wurtzite ZnO (space group P63mc), As on O's site, charge 0, spin 1/2, about Cs symmetry, nucleus: Zn with 3 O at 1.96 to 1.98 Å and 1 As at 2.35 Å, 2.35 Å from the atom with the most spin by HSE (remark: the isotropic part lacks core polarization) → isotropic hyperfine coupling constant of ⁶⁷Zn 7.16 MHz, ⁶⁷Zn anisotropic hyperfine constant b (A∥ = a + 2b) 4.50 MHz